Calculated properties

Sr2Ni4ZnGe3 [P-4m2, #115] by r2SCAN meta-GGA -> spectral width of the indefinite-permittivity range 0.00 eV, average interband ε₂ between 800 and 2500 nm 33
NiFeCr4S8 [F-43m, #216] by r2SCAN meta-GGA -> wavelength of the dip in reflectivity 390 nm, R_min at the reflectivity dip 29 %